- hexagonal LaIrZn(11-20) slab in P-6m2, 8.6 Å thick film: DFT-LDA DOS near E_F (about ±0.2 eV) 0.491 states/eV per atom